DFT results

* 3C-SiC (space group F-43m), P on Si's site next to a vacancy of Si, 3C polytype, charge -1, spin 1, about Cs symmetry, nucleus: Si with 4 C at 1.83 to 1.91 Å, 1.83 Å from the atom with the most spin, mean of 2 alike: PBEsol on HSE06 geometries Voronoi spin population of the atom 0.013 electrons